Calculated properties

Calculations on Al(acac)(CH3)2* = Al(CH3)2* + acac* over Ni(111) (acac: acetylacetonate) with rev-vdW-DF2 (remark: this method missed its lab check; a pose with a barely broken bond is lower; DFT didn't follow the whole path) yield a reaction barrier measured from the adsorbed reactant of 0.75 eV. With optB88-vdW//rev-vdW-DF2, we obtain for the reaction Rh(C2H4)2(acac)* → Rh(CH3C(O)CHC(CH2)O)(C2H4)2* + H* on Rh(211) precovered with 1.7 acac per nm² (1.78 nm² cell, acac: acetylacetonate) (remark: the same calculation in rev-vdW-DF2 missed its lab check on clean surfaces' barriers) a reaction barrier measured from the adsorbed reactant of 0.82 eV. Calculations on WO(C2H5)F3(ads) → WOF3(ads) + C2H5(ads) on W(110) with optB88-vdW//rev-vdW-DF2 (remark: the same calculation in rev-vdW-DF2 missed its lab check) yield a reaction barrier measured from the adsorbed reactant of 0.62 eV. With RPBE//rev-vdW-DF2, we obtain for the decomposition of adsorbed CCHCHCHC to adsorbed CCHCCHC and adsorbed H on silicon-terminated TiSi(210) (indexed with b < c < a) a reaction barrier measured from the adsorbed reactant of 1.25 eV.